DFT (r2SCAN) run on ordered InAs0.25Sb0.75 in I-42m, tetragonal finished: volume = 33.5 Å³/atom
DFT (PBEsol) run on Zr3Ti2Zn, (110) film, about 9 Å thick, with V for the outermost Ti finished: density of states within about 0.2 eV of the Fermi level = 1.234 states/eV per atom
r²SCAN+D3(BJ) run on TaRuRhGe in I-4m2, tetragonal, (100) surface plane, slab thickness = 6.0 Å finished: work function = 4.55 eV
hybrid DFT (HSE06) run on RhCu in I4_1/amd, tetragonal, (101) surface plane, slab thickness = 9.9 Å finished: calculated band gap = 0.00 eV
DFT (r2SCAN) run on ZrAuGa in P63mc finished: density of states within about 0.2 eV of the Fermi level = 0.284 states/eV per atom
hybrid DFT (HSE06) run on PtAu3 in Pmmm, orthorhombic, (110) surface plane, slab thickness = 4.6 Å (remark: doubtful: it includes the strain energy of another functional's geometry) finished: surface energy = 1.05 J/m2
SevenNet-0 (machine-learned potential) run on CaNi2P4 in Fddd, orthorhombic finished: formation energy = -0.62 eV/atom
DFT (r2SCAN) run on SrLaCuSe3 in P-1, triclinic, neutral Cu_Se defect (3-fold site), 36-atom simulation cell finished: mean outward shift of the defect site's first shell of neighbours = -0.027 Å, largest shift of a host atom = 0.146 Å
r²SCAN+rVV10 run on B1 cadmium monoxide finished: density of states within about 0.4 eV of the Fermi level = 0.202 states/eV per atom
HISS+SOC run on Al2Cu, (010) slab, around 8 Å thick, {110} surface in the parent cubic setting, substitutional Ni on the outermost Cu sites finished: calculated band gap = 0.00 eV
HSE12s run on NbMoWPt2Si6 in Cm, monoclinic finished: volume = 14.3 Å³/atom
MACE-MPA-0 (machine-learned potential) run on Co3AuSn2 in P-3m1, trigonal finished: bulk modulus = 148 GPa